At the PBE level, Nb2VPt (Ama2) shows a cell volume per atom of 16.4 Å3/atom. According to r²SCAN+rVV10, triclinic Al8SrBaTe14 (P1, #1) has a magnetization M of 0.00 Bohr magnetons per atom. According to HSE06, cubic Lu2CaO4 (Fd-3m, #227) has a calculated direct gap E_g^dir of 5.53 eV. According to PBE, tetragonal Au3Mg (I4/mmm, #139) has a bulk modulus B_0 of 113 GPa. At the PBE level, monoclinic gallium monotelluride (C2/m, #12) shows a ρ of 4.73 g/cm^3, a formation energy with respect to competing phases of -87 meV per atom and an E_coh of 2.89 eV per atom. Experiment gives it a density of 5.44 g/cm³ (monoclinic). According to r²SCAN, harmonic, Lu3AlO6 (R-3) has a softest optical mode frequency at the Γ point (r2SCAN, negative for an unstable mode) of 96 cm⁻¹, a max. phonon frequency at q = 0 (r2SCAN, without NAC) of 665 cm⁻¹, a lowest cell-doubling phonon frequency (r2SCAN, negative if imaginary) of 68 cm⁻¹, a frequency of the most unstable phonon mode from r2SCAN (negative, or 0 if all modes are stable) of 0 cm⁻¹, a highest phonon frequency calculated with r2SCAN of 678 cm⁻¹ and a phonon DOS centroid (r2SCAN) of 352 cm⁻¹. At the r2SCAN level, RbMn2CuAs2 (I4/mmm) shows a formation energy per atom of -0.43 eV per atom. At the r2SCAN level, monoclinic Li5NaB2N4 (P2/m, #10) shows a magnetization M of 0.00 Bohr magnetons per atom. At the r²SCAN+rVV10 level, BiThTe2 (P-3m1) shows a ρ of 7.39 g/cm^3, a formation energy with respect to competing phases of 88 meV per atom, an E_coh of 4.46 eV per atom and a total density of states (TDOS) at E_F of 0.18 per eV per atom. At the r²SCAN+rVV10 level, hexagonal BiRaNa (P-62m, #189) shows a cell volume per atom of 38.8 Å3/atom. According to the free ion's multiplets, monoclinic BiEuO4 (P2/c, #13) has a free-ion μ_eff of the f ion at 300 K of 3.1 μB. At the r²SCAN+rVV10 level, tetragonal NaHoF4 (sodium holmium tetrafluoride) (P4/nbm, #125) (remark: 4f levels left out) shows a calculated direct gap E_g^dir of 7.78 eV. According to r²SCAN+U linear response, Monte Carlo, monoclinic TcFe2MnO6 (Pc, #7) (transition: Néel) has a Néel temperature from linear-response theory of 598 K. According to r2SCAN, monoclinic Mn2LiNaF6 (Pc, #7) has a ρ of 3.51 g/cm^3 and an E_coh of 4.39 eV per atom. According to r2SCAN, EuPdIn4 (Cmcm) has a cell volume per atom of 23.9 Å3/atom. According to r2SCAN, Al3PSe3 (Cm) has an ε_∞ (r2SCAN) of 5.98.